Computed values

* Ag7Cu (Cmmm), neutral copper vacancy, 32-atom simulation cell: PBEsol density of states N(E) averaged over approximately EF ± 0.4 eV 0.254 states/eV per atom
* Sr2Ag3ZnAl4 (C222): PBEsol density of states N(E) averaged over approximately EF ± 0.4 eV 0.468 states/eV per atom
* W4MoC5 (P-6m2), oxygen-for-carbon substitution (site 1 of 3), x_O = 5%: r2SCAN density of states N(E) averaged over approximately EF ± 0.4 eV 0.116 states/eV per atom
* Nb3Au2 (I4/mmm), Cr substituting for Nb (next to 5 Au and 9 Nb), 1 in 15: HSE06 density of states N(E) averaged over approximately EF ± 0.4 eV 0.480 states/eV per atom, degree of spin polarisation around EF -7.65 %, net spin magnetisation per cell 3.152 μB, maximum atom-resolved spin moment 3.747 μB
* TiCu6Al (Pmm2), silicon-for-aluminum substitution, 1 out of 4: r2SCAN density of states N(E) averaged over approximately EF ± 0.4 eV 0.435 states/eV per atom
* ScCo3B2 (P6/mmm): r2SCAN density of states N(E) averaged over approximately EF ± 0.4 eV 0.547 states/eV per atom
* W2N (P6_3/mmc), oxygen-for-nitrogen substitution, 1 out of 8: r2SCAN density of states N(E) averaged over approximately EF ± 0.4 eV 0.530 states/eV per atom
* Al3C (R-3m), gallium-for-aluminum substitution (12-fold site), 1 out of 21: PBEsol density of states N(E) averaged over approximately EF ± 0.4 eV 0.242 states/eV per atom
* W3MoGeSi7 (Imm2), neutral tungsten-on-silicon antisite (site 1 of 5), 36-atom simulation cell: HSE06 density of states N(E) averaged over approximately EF ± 0.4 eV 0.228 states/eV per atom
* A15 Ta3Sn, antimony-for-tantalum substitution, 1 out of 24: r2SCAN density of states N(E) averaged over approximately EF ± 0.4 eV 0.718 states/eV per atom
* LaAg8Te6 (R-3), In substituting for Ag (7-fold site), 1 in 16: r2SCAN+rVV10 density of states N(E) averaged over approximately EF ± 0.4 eV 0.138 states/eV per atom
* CoNi3Si8 (Fmmm), neutral nickel vacancy (site 1 of 2), 24-atom simulation cell: r2SCAN density of states N(E) averaged over approximately EF ± 0.4 eV 0.232 states/eV per atom
* V3Te2 (I4/mmm), neutral V vacancy (9-fold site), 25-atom cell: SOGGA density of states N(E) averaged over approximately EF ± 0.4 eV 0.802 states/eV per atom
* Ag2IrF6 (P-31m), neutral F vacancy, 27-atom cell: r2SCAN (remark: doubtful) density of states N(E) averaged over approximately EF ± 0.4 eV 0.292 states/eV per atom
* SrCoGa5 (P4/mmm), hafnium-for-strontium substitution, 1 out of 4: r2SCAN+SOC density of states N(E) averaged over approximately EF ± 0.4 eV 0.333 states/eV per atom
* NbSnPtS6 (P3m1), chromium-for-platinum substitution, 1 out of 4: HSE06 density of states N(E) averaged over approximately EF ± 0.4 eV 0.284 states/eV per atom, degree of spin polarisation around EF 27.28 %, net spin magnetisation per cell 5.362 μB, maximum atom-resolved spin moment 2.926 μB
* Hf4Nb2C3N3 (P2/m), neutral C interstitial, 24-atom cell: OFR2 density of states N(E) averaged over approximately EF ± 0.4 eV 0.281 states/eV per atom
* AgPdAuSn4 (P2/m): r2SCAN+SOC density of states N(E) averaged over approximately EF ± 0.4 eV 0.364 states/eV per atom
* Ca2IrRhGe4 (Amm2): r2SCAN+SOC density of states N(E) averaged over approximately EF ± 0.4 eV 0.397 states/eV per atom
* ZrTi2VS8 (P-1): PBEsol density of states N(E) averaged over approximately EF ± 0.4 eV 0.403 states/eV per atom, degree of spin polarisation around EF 40.51 %, maximum atom-resolved spin moment 0.761 μB
* NiAs-type CoSb(11-20) surface (P6_3/mmc), 3.8 Å thick: r2SCAN+SOC density of states N(E) averaged over approximately EF ± 0.4 eV 0.822 states/eV per atom, maximum atom-resolved spin moment 0.968 μB, largest orbital moment magnitude on any atom 0.070 μB
* La2Ni4GeP3 (P-4m2), Si substituting for Ge, 1 in 4: optB88-vdW density of states N(E) averaged over approximately EF ± 0.4 eV 0.550 states/eV per atom
* RhAg8 (I4/mmm), neutral Ag vacancy (next to 10 Ag and 2 Rh), 27-atom cell: PBEsol density of states N(E) averaged over approximately EF ± 0.4 eV 0.505 states/eV per atom
* L21 NbRu2Al: HISS density of states N(E) averaged over approximately EF ± 0.4 eV 0.011 states/eV per atom
* CuCo2O4 spinel, neutral oxygen vacancy, 28-atom simulation cell: HSE06 density of states N(E) averaged over approximately EF ± 0.4 eV 0.024 states/eV per atom, degree of spin polarisation around EF -47.08 %, net spin magnetisation per cell 4 μB, maximum atom-resolved spin moment 0.778 μB
* VSn2 (P6_222): BLYP density of states N(E) averaged over approximately EF ± 0.4 eV 0.680 states/eV per atom, degree of spin polarisation around EF 9.54 %, maximum atom-resolved spin moment 0.722 μB
* LaRhPdGa2 (I-4m2), silver-for-palladium substitution, 1 out of 5: r2SCAN density of states N(E) averaged over approximately EF ± 0.4 eV 0.633 states/eV per atom
* Sr3Ca5 (Cmmm), lanthanum-for-calcium substitution (site 2 of 3), 1 out of 20: HSE06 density of states N(E) averaged over approximately EF ± 0.4 eV 0.978 states/eV per atom
* Mg14ZnGa (P-6m2): r2SCAN+SOC density of states N(E) averaged over approximately EF ± 0.4 eV 0.340 states/eV per atom
* Mg14CuBi (P-6m2): HSE12s density of states N(E) averaged over approximately EF ± 0.4 eV 0.352 states/eV per atom
* TiInNi2O6 (R3): SCAN density of states N(E) averaged over approximately EF ± 0.4 eV 0.203 states/eV per atom, degree of spin polarisation around EF 99.90 %, maximum atom-resolved spin moment 1.395 μB
* Ti5In2Sb (I4/mmm), neutral antimony-on-indium antisite, 32-atom simulation cell: r2SCAN+SOC density of states N(E) averaged over approximately EF ± 0.4 eV 0.750 states/eV per atom